Zr(NEt2)4 adsorbed on α-cristobalite SiO2(101) with 4.9 single silanols per nm², molecularly adsorbed at 0.61 per nm²; HSE06-D3//r²SCAN+rVV10 (remark: the same calculation in r2SCAN+rVV10 missed its lab check; at best metastable, as a reacted form is lower in r2SCAN+rVV10); binding energy to the surface (negative if bound): -1.20 eV